tetragonal TlAgSeO4 (space group I-4, no. 82)
functional: HSE06 hybrid DFT
calculated minimum direct energy gap: 4.32 eV
bandgap calculated with spin–orbit coupling (SOC): 3.82 eV
calculated E_g^dir (with SOC): 4.05 eV